r²SCAN gives an O atom (bonded to 2 In and 1 Ga; 2.91 Å from the defect) at an O vacancy holding one H (charge -1; as H on metal; the missing O was bonded to 4 In; nearest metals In at 1.9 Å, In at 2.0 Å, In at 2.3 Å, In at 2.3 Å and Ga at 3.5 Å) in amorphous In-Ga-Zn oxide (In:Ga:Zn = 3:1:2) (remark: such values missed their lab check; a learned potential made the glass; metals trap two of the electrons, and in HSE06 such forms are almost never as stable as charge +1) a ¹⁷O quadrupole coupling C_Q (eQV_zz/h) of 5.36 MHz and an electric field gradient asymmetry parameter of 0.38.

B3LYP-D4/C-PCM gives the third transition state in the aqueous cleavage of the Ge-O bond of GeF3-OSiH3 (a cluster model of SiGe's oxide) by HF (3 further explicit waters, etchant at 1 mol/L, associative path; at this point: H transfer) a germanium–oxygen separation along the bond to the leaving group of 1.914 Å and an unsigned wavenumber of the imaginary mode of 439 cm-1.

RPBE//rev-vdW-DF2 predicts that H2 adsorbed on Ir(111) precovered with 2.5 (EtCp) per nm² (1.61 nm² cell) (remark: the same calculation in rev-vdW-DF2 missed its lab check on clean surfaces; it may split as it lands; the clean surface's cell may differ in width) has an E_ads − E_ads(clean surface), positive if weaker of 0.07 eV.

r²SCAN gives the coherent twin boundary on (10-12) in Hf (P63/mmc) (remark: rough) a normal displacement across the fault (positive for expansion) of -0.03 Å.